First-principles data

Compound & Space group & System & Method & Result \\
\hline
BiAlO3 & R3m & +0.5% biaxial strain in the (0001) plane & GLLB-SC & conduction-band effective mass 0.36 m_e \\
CuGaSSe & P-6m2 & - & PBE+D3(BJ) & ρ 5.025 g/cm^3; mean nearest-neighbour distance 2.345 Å; a 3.826 Å; c 12.74 Å; mean bond length between the Cu site and its 4 nearest neighbours 2.366 Å \\
MoTaSe4 & - & nanosheet, -3% in-plane uniaxial strain perpendicular to the shortest lattice vector & PBE & a 3.432 Å; length of lattice vector b 5.731 Å; mean nearest-neighbour distance 2.557 Å; out-of-plane distance between the outermost atoms 3.374 Å; minimum distance from Se to its nearest neighbors 2.545 Å; longest center-to-vertex distance in the Se coordination polyhedron 2.586 Å \\
NbTa3O10 & #6 & -1% strain applied along the [010] axis & PBEsol & calculated energy gap 1.87 eV \\